First-principles data

formula	system	theory	remark	result
amorphous oxide of In and Zn in the atomic ratio 1:2	In atom (neighbours O at 2.03, 2.09, 2.11, 2.21 and 2.28 Å; nearest metal Zn at 2.92 Å), defect-free, quenched sample 4	r2SCAN meta-GGA	not checked against measurements; a learned potential made the glass	initial-state In 1s binding energy relative to the average for indium in the defect-free film -0.07 eV
amorphous oxide of In and Zn in the atomic ratio 2:1	In atom (bonded to 4 O and 1 H; to 5 O without the defect; 2.03 Å from the defect) at an O vacancy holding one H (charge +1; as H on metal; the missing O was bonded to 3 In and 1 Zn; nearest metals In at 2.1 Å, Zn at 2.4 Å, In at 2.6 Å, In at 2.7 Å and In at 3.0 Å)	r2SCAN meta-GGA	not checked against measurements; a learned potential made the glass; includes a lasting rearrangement of the glass; without the cell's charged background, about 0.2 eV higher per unit of positive charge; with the core hole its sign may differ	initial-state In 1s binding energy relative to the average for indium in the defect-free film 0.12 eV; initial-state In 1s core-level shift (CLS) from the same atom's binding energy in the pristine structure 0.42 eV
amorphous oxide of In and Ga in the atomic ratio 2:1	In atom (bonded to 6 O; 3.05 Å from the defect) at interstitial H (charge +1; as a hydroxyl; nearest metals Ga at 2.4 Å, In at 2.6 Å, Ga at 2.8 Å, Ga at 2.9 Å and In at 3.0 Å)	r2SCAN meta-GGA	not checked against measurements; a learned potential made the glass; without the cell's charged background, about 0.2 eV higher per unit of positive charge; with the core hole its sign may differ	initial-state In 1s binding energy relative to the average for indium in the defect-free film 0.02 eV; initial-state In 1s core-level shift (CLS) from the same atom's binding energy in the pristine structure 0.14 eV
amorphous In-Ga-Zn oxide (In:Ga:Zn = 10:1:1)	In atom (bonded to 5 O and 1 H; to 6 O without the defect; 1.87 Å from the defect) at an O vacancy holding two H (charge 0; as two H on metals; the missing O was bonded to 2 In and 1 Ga; nearest metals In at 1.8 Å, In at 2.1 Å, Ga at 2.9 Å, In at 3.2 Å and In at 3.5 Å)	r2SCAN meta-GGA	not checked against measurements; a learned potential made the glass; with the core hole its sign may differ	initial-state In 1s binding energy relative to the average for indium in the defect-free film 0.07 eV; initial-state In 1s core-level shift (CLS) from the same atom's binding energy in the pristine structure 0.02 eV
amorphous In-Ga-Zn oxide (In:Ga:Zn = 3:2:1)	In atom (bonded to 5 O; to 6 O without the defect; 2.83 Å from the defect) at an O vacancy holding two H (charge +2; as one H on metal and a hydroxyl; the missing O was bonded to 2 In, 1 Ga and 1 Zn; nearest metals Zn at 1.8 Å, Ga at 1.9 Å, In at 2.8 Å, In at 2.8 Å and In at 3.2 Å)	r2SCAN meta-GGA	not checked against measurements; a learned potential made the glass; without the cell's charged background, about 0.2 eV higher per unit of positive charge; with the core hole its sign may differ	initial-state In 1s binding energy relative to the average for indium in the defect-free film 0.54 eV; initial-state In 1s core-level shift (CLS) from the same atom's binding energy in the pristine structure 0.15 eV
amorphous In-Ga oxide (In:Ga = 3:1)	In atom (bonded to 5 O; to 6 O without the defect; 2.66 Å from the defect) at an O vacancy (charge 0; the missing O was bonded to 3 In and 1 Ga; nearest metals In at 1.7 Å, In at 2.0 Å, Ga at 2.4 Å, In at 2.7 Å and In at 3.6 Å)	r2SCAN meta-GGA	not checked against measurements; a learned potential made the glass; with the core hole its sign may differ	initial-state In 1s binding energy relative to the average for indium in the defect-free film 0.37 eV; initial-state In 1s core-level shift (CLS) from the same atom's binding energy in the pristine structure -0.02 eV
non-crystalline In–Ga–Zn oxide with [In]:[Ga]:[Zn] = 5:1:6	In atom (bonded to 5 O; 2.31 Å from the defect) at an O vacancy (charge +2; the missing O was bonded to 1 In and 3 Zn; nearest metals Zn at 2.2 Å, In at 2.3 Å, Zn at 2.3 Å, Zn at 2.9 Å and Zn at 3.7 Å)	r2SCAN meta-GGA	not checked against measurements; a learned potential made the glass; includes a lasting rearrangement of the glass; without the cell's charged background, about 0.2 eV higher per unit of positive charge; with the core hole its sign may differ	initial-state In 1s binding energy relative to the average for indium in the defect-free film 0.45 eV; initial-state In 1s core-level shift (CLS) from the same atom's binding energy in the pristine structure -0.09 eV
amorphous oxide of In and Zn in the atomic ratio 1:3	In atom (bonded to 6 O; 3.34 Å from the defect) at an O vacancy with one H 2.1 Å away (charge -1; as H on metal; the missing O was bonded to 2 In and 2 Zn; the metals nearest to the vacant site are Zn at 1.7 Å, In at 2.0 Å, Zn at 2.3 Å, In at 2.6 Å and Zn at 2.6 Å)	r2SCAN meta-GGA	not checked against measurements; a learned potential made the glass; it may ionize in a larger cell; metals trap two of the electrons, and in HSE06 such forms are almost never as stable as charge +1; without the cell's charged background, about 0.2 eV higher per unit of positive charge; with the core hole its sign may differ	initial-state In 1s binding energy relative to the average for indium in the defect-free film -0.25 eV; initial-state In 1s core-level shift (CLS) from the same atom's binding energy in the pristine structure -0.01 eV
non-crystalline In–Ga–Zn oxide with [In]:[Ga]:[Zn] = 2:1:2	In atom (bonded to 4 O; 3.82 Å from the defect) at an O vacancy (charge 0; the missing O was bonded to 1 In, 1 Ga and 1 Zn; nearest metals Ga at 1.7 Å, Zn at 1.8 Å, Zn at 2.6 Å, In at 2.9 Å and Ga at 3.7 Å)	r2SCAN meta-GGA	not checked against measurements; a learned potential made the glass; with the core hole its sign may differ	initial-state In 1s binding energy relative to the average for indium in the defect-free film -0.01 eV; initial-state In 1s core-level shift (CLS) from the same atom's binding energy in the pristine structure -0.15 eV
amorphous oxide of In and Ga in the atomic ratio 1:5	In atom (with a share of the trapped electrons; neighbours O at 2.10, 2.12, 2.15 and 2.24 Å; nearest metal Ga at 2.62 Å; 5.06 Å from the defect) at interstitial H (charge -1; as a hydroxyl; nearest metals In at 2.5 Å, Ga at 2.6 Å, Ga at 2.6 Å, In at 3.0 Å and Ga at 3.2 Å)	r2SCAN meta-GGA	not checked against measurements; a learned potential made the glass; metals trap two of the electrons, and in HSE06 such forms are almost never as stable as charge +1; without the cell's charged background, about 0.2 eV higher per unit of positive charge; with the core hole its sign may differ	initial-state In 1s binding energy relative to the average for indium in the defect-free film -0.18 eV; initial-state In 1s core-level shift (CLS) from the same atom's binding energy in the pristine structure -0.49 eV
non-crystalline In–Ga–Zn oxide with [In]:[Ga]:[Zn] = 2:3:1	In atom (bonded to 6 O; to 5 O without the defect; 3.58 Å from the defect) at interstitial H (charge +1; as a hydroxyl; nearest metals Ga at 2.5 Å, In at 2.6 Å, In at 2.6 Å, In at 2.8 Å and Zn at 3.2 Å)	r2SCAN meta-GGA	not checked against measurements; a learned potential made the glass; includes a lasting rearrangement of the glass; without the cell's charged background, about 0.2 eV higher per unit of positive charge; with the core hole its sign may differ	initial-state In 1s binding energy relative to the average for indium in the defect-free film 0.00 eV; initial-state In 1s core-level shift (CLS) from the same atom's binding energy in the pristine structure -0.07 eV
glassy In2O3	In atom (bonded to 5 O; to 6 O without the defect; 2.87 Å from the defect) at an O vacancy holding two H (charge 0; as two H on metals; the missing O was bonded to 4 In; nearest metals In at 2.1 Å, In at 2.2 Å, In at 2.4 Å, In at 2.9 Å and In at 3.9 Å)	r2SCAN meta-GGA	not checked against measurements; a learned potential made the glass; with the core hole its sign may differ	initial-state In 1s binding energy relative to the average for indium in the defect-free film -0.07 eV; initial-state In 1s core-level shift (CLS) from the same atom's binding energy in the pristine structure -0.04 eV